crystal & system & functional & remark & result \\
\hline
a-In–Ga–Zn–O with cation ratio In:Ga:Zn = 4:1:1 & O atom (neighbours In at 2.03 Å (which has 5 O), In at 2.12 Å (5 O), In at 2.17 Å (5 O); 2.7 Å from the defect) at an O vacancy (charge 0; the missing O was bonded to 3 In; nearest metals In at 1.7 Å, In at 2.1 Å, In at 2.5 Å, In at 3.1 Å and In at 3.1 Å), smeared by 1 eV, energy axis anchored to the peak position measured for ZnO & r2SCAN with half a core hole & such values missed their lab check; a learned potential made the glass; it may ionize in a larger cell & leading-edge position of the O K-edge XAS at σ$_{abs}$ = 0.25 Mb 530.85 eV; absorption-weighted mean photon energy ⟨E⟩ at the O K edge from 528 to 548 eV 538.38 eV; energy of the 1st of 4 peaks in the oxygen K-edge X-ray absorption spectrum 533.0 eV; O K-edge XAS peak position (peak 2 of 4) 535.6 eV; oxygen K-edge NEXAFS peak position (3rd peak out of 4) 538.0 eV; energy of the 4th of 4 peaks in the oxygen K-edge X-ray absorption spectrum 545.6 eV \\
a 5-layer stack of MoS2 in AbA BcB CbC BcB CbC stacking & sites lettered from the bottom, anions in capitals & optB86b-vdW & not checked against measurements; this method probably binds layers somewhat too strongly & E$_b$ per interface 25.31 meV Å⁻² \\
MgO(100) (clean surface) & surface Mg atom (bonded to 4 O, and to F of the adsorbate; level with the adsorbate-free surface's top heavy atom; one of 3 alike) beside reacted XeF2 (split into Xe (with no bond to the surface) and 2 × F (on Mg)), coverage = 0.71/nm2 & r2SCAN ΔSCF on r2SCAN+rVV10 geometries & its lab check passed, but had no case like this; its calibration, in a metal, may not carry over; other products may be lower & Mg 2p3/2 binding energy (referenced to the vacuum level of the adsorbate-free surface, calibrated to one measured line) 54.24 eV \\
near-interface interstitial H atom in the pseudomorphic In$_{0.5}$Ga$_{0.5}$P-on-GaAs(001) stack & depth 5.3 Å in In$_{0.5}$Ga$_{0.5}$P from interface 1, P-bonded (1) at charge +1, Ga-bonded (1) at charge -1 & HSE06 hybrid DFT & one site in one model; this method missed its lab check & 115In isotropic hyperfine interaction at the main spin-bearing atom, charge state 0 2648.2 MHz \\